First-principles data

zinc-blende AlP (F-43m), H on P's site by HSE06 → distance from the H atom to its nearest neighbour, Al (charge 0) 1.69 Å, displacement of the H atom from the lattice site (charge 0) 1.36 Å, distance from the H atom to its nearest neighbour, Al (charge -1) 1.78 Å, displacement of the H atom from the lattice site (charge -1) 1.27 Å
zinc-blende AlAs, point defect H_As by r2SCAN → distance from the H atom to its nearest neighbour, Al (charge +2) 1.94 Å, displacement of the H atom from the lattice site (charge +2) 0.94 Å, distance from the H atom to its nearest neighbour, Al (charge 0) 1.68 Å, displacement of the H atom from the lattice site (charge 0) 1.38 Å, distance from the H atom to its nearest neighbour, Al (charge -1) 1.77 Å, displacement of the H atom from the lattice site (charge -1) 1.32 Å
ordered In0.75Al0.25As (P-43m, no. 215), point defect H_As, an ordered alloy by HSE06 → distance from the H atom to its nearest neighbour, Al (charge +2) 1.65 Å, displacement of the H atom from the lattice site (charge +2) 0.77 Å, distance from the H atom to its nearest neighbour, Al (charge 0) 1.61 Å, displacement of the H atom from the lattice site (charge 0) 1.10 Å
ordered Sc0.125Al0.875N (Cm, no. 8), point defect H_N, an ordered alloy, on the 4b site with 3 Al + 1 Sc neighbours at a mean 1.91 Å by r2SCAN → distance from the H atom to its nearest neighbour, Al (charge -2) 1.75 Å, displacement of the H atom from the lattice site (charge -2) 1.29 Å